Simulation summary

The reaction SiH3Me → SiH2Me* + H* (opening one of the surface's Si-Si bonds; SiH3Me = methylsilane) on silicon (100) surface, 2×1 dimer reconstruction, with one hydrogen atom on each dimer atom (1.18 nm² cell, gas at 10 Pa) was studied in transition-state theory on r²SCAN+rVV10 (remark: this method missed its lab check on sticking probabilities), where its log10 of the net turnover frequency in s⁻¹ at 150 °C, neglecting competing reactions equals -22.6, its log10 of the net turnover frequency in s⁻¹ at 250 °C, neglecting competing reactions equals -17.9, its log10 of the net turnover frequency in s⁻¹ at 350 °C, neglecting competing reactions equals -14.6 and its log10 of the net turnover frequency in s⁻¹ at 450 °C, neglecting competing reactions equals -12.3.
The coherent twin interface on the (111) plane in AlSb (aluminum antimonide) (F-43m) (a rotation twin, with 2×10²⁰ free electrons per cm³) was studied in r²SCAN (remark: not checked against measurements), where its fault energy per unit area equals 13.0 mJ/m².